rhombohedral CaBe3O8 [R-3] by LDA => energy of formation -1.83 eV/atom